First-principles data

compound & space group & functional & 400–700 nm absorption cross section per volume of a sphere in water in the small-particle limit [μm²/μm³] & 700–1350 nm absorption cross section per volume of a sphere in water in the small-particle limit [μm²/μm³] \\
\hline
hexagonal GdGa2 & P6/mmm, #191 & r²SCAN & 14 & 5.9 \\
CrB-type HfNi & - & r²SCAN & 16 & 5.0 \\
tetragonal Zr2Al3 & P4/m, #83 & r²SCAN & 14 & 5.2 \\
tetragonal La2Cu4Ga3Si & P-4m2, #115 & r²SCAN & 21 & 6.2 \\